First-principles data

Task: estimate the vdW-DF-C09 result for TaMo2ReS8 in Pmm2 ((010) biaxial strain, ε = -0.5%).
Answer: density of states within about 0.4 eV of the Fermi level 0.376 states/eV per atom